ScFeCo2 (space group R-3m) / r2SCAN / net magnetic moment μ: 1.2 μB/atom
Zr2Te3 (space group C2/m) / r²SCAN+rVV10 / net magnetic moment μ: 0.0 μB/atom
YTa$_{3}$N$_{6}$ (space group Pnma) / r2SCAN / net magnetic moment μ: 0.0 μB/atom
V2BN (space group Cmcm) / r2SCAN / net magnetic moment μ: 0.0 μB/atom